Simulation summary

rev-vdW-DF2 gives the ligand-dissociation step Ru(cyclo[CCHCHCHCH])(CH3)(CO)2* ⟶ Ru(CH3)(CO)2* + cyclo[CCHCHCHCH]* at the Ru(0001) surface (remark: this method puts whole depositions too far uphill) a reaction energy with each species adsorbed separately of 0.82 eV.
r²SCAN+rVV10 predicts that the reaction Mo(cht)(CO)3 → Mo(cht)(CO)2* + CO (Mo(cht)(CO)3 = tricarbonyl(cycloheptatriene)molybdenum) at a full inhibitor layer of trimethoxy(propyl)silane (bound by Si(nPr)(OMe)3 + H* → SiC5H13O2* + CH4O; 2.8 per nm²), less one molecule per cell, on amorphous SiO2 with 4.1 OH per nm² (1.45 nm² cell) (remark: not checked against measurements; one patch of a glass that a learned potential made; the slab has a lower form) has a reaction energy before product desorption, relative to the separated reactants of 0.47 eV and an overall energy change of reaction from isolated reactants to isolated products of 0.76 eV.
RPBE//rev-vdW-DF2 predicts that scission of surface-bound CCHCHCHCHC into surface-bound CHCHCHC and CHC on Mo(110) (remark: not checked against measurements) has a reaction energy with each species adsorbed separately of -0.90 eV.
RPBE//rev-vdW-DF2 gives the formation of Ir(1,5-COD)* and cyclo[CCHCHCHCH]* from Ir(cyclo[CCHCHCHCH])(1,5-COD)* on Ir(211) (cod: 1,5-cyclooctadiene) (remark: this method puts whole depositions too far uphill) a reaction energy with each species adsorbed separately of -0.21 eV.
rev-vdW-DF2//r²SCAN+rVV10 gives the reaction HfCp(NMe2)3 → C11H22HfN3* + H* (by C-H scission; HfCp(NMe2)3 = (cyclopentadienyl)tris(dimethylamido)hafnium) at a full inhibitor layer of CF3COOH (bound by CF3COOH → C2O2F3* + ½ H2; 6.1 per nm²) on pristine Cu(111) (A = 1.48 nm² per cell) (remark: not checked against measurements; a surface atom is drawn up, over an unknown barrier; the inhibitors move aside, over an unknown barrier) a reaction energy before product desorption, relative to the separated reactants of 1.28 eV.